First-principles data

Si(100)-(2×1) surface with one OH and one H per dimer and all OH groups aligned on one side of the row, inhibitor layer of (dimethylamino)trimethylsilane (bound by SiMe3(NMe2) + H* → SiC3H9* + C2H7N), surface cell area 1.18 nm², 0.8 molecules nm⁻²
functional: r²SCAN+rVV10
HOMO level of the slab relative to vacuum: -4.78 eV
lowest unoccupied level of the slab relative to vacuum: -3.24 eV

α-cristobalite SiO2(101) with 4.9 single silanols per nm², etch step (*O)3SiF + HF(g) + iPrOH(g) → (*O)2SiF2 + *OH + CH3(CH(CH3)(OH))(g) (HF breaking the Si-O back bond, with iPrOH as the proton's relay), 1.63 nm² cell
functional: r²SCAN+rVV10
energy of the highest occupied state of the initial slab, referenced to vacuum: -8.21 eV
E_LUMO (slab, before reaction, vs. vacuum): -1.53 eV
difference in outward supercell dipole between the transition state and the starting surface (TS minus surface): 0.51 e Å

a-HfO₂ with an OH site density of 6.7 sites/nm², full inhibitor layer of benzotriazole (bound by benzotriazole + OH* → C6H4N3* + H2O), surface cell area 1.19 nm², 4.2 molecules nm⁻²
functional: r²SCAN+rVV10
remark: one patch of a glass that a learned potential made
HOMO level of the slab relative to vacuum: -5.12 eV
lowest unoccupied level of the slab relative to vacuum: -2.24 eV

β-Si₃N₄(0001) with surface densities of 6.0 NH₂/nm² and 6.0 NH/nm², A = 1.50 nm² per surface cell
functional: r²SCAN+rVV10
slab VBM vs. vacuum: -4.25 eV
LUMO energy of the slab with respect to the vacuum level: -0.52 eV

Br/Ge(100), coverage 9.4 Br nm⁻², adsorbed on the clean p(2×2) buckled-dimer reconstruction, A = 1.28 nm² per surface cell
functional: r²SCAN+rVV10
remark: a rebuilt layer, which a real surface needn't reach; this method missed its lab check on level shifts
slab VBM vs. vacuum: -6.29 eV
LUMO energy of the slab with respect to the vacuum level: -5.24 eV

Si0.5Ge0.5(100)-(2×1), with one F on each dimer atom, etch step (*Si)SiF3 → *SiF + SiF2(g) (SiF2 leaving; once the site has reacted with 2 F2), at the Si that starts bonded to F at 1.56, F at 1.58, F at 1.59 and Si at 2.34 Å, whose 1.59 Å bond breaks, whose 2.34 Å bond breaks, 1.22 nm² cell
functional: r²SCAN+rVV10
remark: its k-points omit Γ, so the gap may be too wide; may include the relief of strain in an etched pit; one random arrangement of the alloy
highest occupied energy level of the slab relative to vacuum after the reaction step and removal of any gaseous product: -7.16 eV
lowest unoccupied orbital energy ε_LUMO of the slab relative to E_vac (post-step, any volatile product removed): -5.52 eV